At the transition-state theory on HSE06-D3(BJ)//r2SCAN+rVV10 with a ωB97M-V cluster correction level, the etch step (*Ge)SiCl3 + HCl(g) → *GeH + SiCl4(g) (HCl breaking the last Si-Ge back bond) on Ge(111), with one H on each top Ge atom (1.25 nm² cell) (remark: r2SCAN+rVV10 missed its lab check on barriers) shows a log10 reaction rate (s⁻¹ per free site, from gas, 1 Torr, 25 °C) of -31.7, a log10 reaction rate (s⁻¹ per free site, from gas, 1 Torr, 250 °C) of -16.9, a log10 reaction rate (s⁻¹ per free site, from gas, 1 Torr, 600 °C) of -9.0, a decadic logarithm of the barrier-crossing rate constant in s⁻¹ from the adsorbed state at 25 °C of -26.6 and a decadic logarithm of the barrier-crossing rate constant in s⁻¹ from the adsorbed state at 250 °C of -10.6.
At the transition-state theory on r2SCAN+rVV10 level, the reaction O-Co(EtCp)* + H2O → O-Co(OH)* + EtCpH (co-reactant's ligand exchange; following O-H* + Co(EtCp)2 → O-Co(EtCp)* + EtCpH; the grafted Co is bonded to one O and one OH of the surface) on α-cristobalite SiO2(101) with single silanols (one OH per surface Si) at 4.9 per nm² (surface supercell of 1.63 nm²) (remark: this method missed its lab check on barriers; a spin crossing wasn't calculated; the products lie above the transition state) shows a base-10 logarithm of the per-site rate (s⁻¹, per free site) of barrier crossing from the gas at 1 Torr and 100 °C of 0.3, a base-10 logarithm of the per-site rate (s⁻¹, per free site) of barrier crossing from the gas at 1 Torr and 200 °C of 0.6, a base-10 logarithm of the per-site rate (s⁻¹, per free site) of barrier crossing from the gas at 1 Torr and 300 °C of 0.9 and a base-10 logarithm of the per-site rate (s⁻¹, per free site) of barrier crossing from the gas at 1 Torr and 400 °C of 1.1.
At the transition-state theory on HSE06-D3(BJ)//r2SCAN+rVV10 with a CCSD(T) cluster correction level, the etch step (*N)SiF3 + COF2(g) → *N(COF) + SiF4(g) (COF2 breaking the last Si-N back bond; once the site has reacted with 2 HF) on β-Si3N4(0001) with 6.0 F and 6.0 NH per nm² (1.50 nm² cell) (remark: r2SCAN+rVV10 missed its lab check on barriers) shows a log10 reaction rate (s⁻¹ per free site, from gas, 1 Torr, 25 °C) of -43.7, a log10 reaction rate (s⁻¹ per free site, from gas, 1 Torr, 250 °C) of -24.9, a log10 reaction rate (s⁻¹ per free site, from gas, 1 Torr, 600 °C) of -14.6, a decadic logarithm of the barrier-crossing rate constant in s⁻¹ from the adsorbed state at 25 °C of -37.8, a decadic logarithm of the barrier-crossing rate constant in s⁻¹ from the adsorbed state at 250 °C of -17.1 and a decadic logarithm of the barrier-crossing rate constant in s⁻¹ from the adsorbed state at 600 °C of -6.0.
According to transition-state theory on HSE06-D3(BJ)//r2SCAN+rVV10, the etch step (*Si)(*SiH)Si(OH)2 + H2O(g) → (*SiH)Si(OH)3 + *SiH (H2O breaking the Si-Si back bond; once the site has reacted with 1 H2O) on (110) surface of silicon with every outermost atom terminated by a single hydrogen atom (in-plane cell area of 1.25 nm²) (remark: r2SCAN+rVV10 missed its lab check on barriers) has a log10 reaction rate (s⁻¹ per free site, from gas, 1 Torr, 25 °C) of -9.2, a log10 reaction rate (s⁻¹ per free site, from gas, 1 Torr, 250 °C) of -4.0, a log10 reaction rate (s⁻¹ per free site, from gas, 1 Torr, 600 °C) of -1.1, a decadic logarithm of the barrier-crossing rate constant in s⁻¹ from the adsorbed state at 25 °C of -5.9, a decadic logarithm of the barrier-crossing rate constant in s⁻¹ from the adsorbed state at 250 °C of 2.2 and a decadic logarithm of the barrier-crossing rate constant in s⁻¹ from the adsorbed state at 600 °C of 6.5.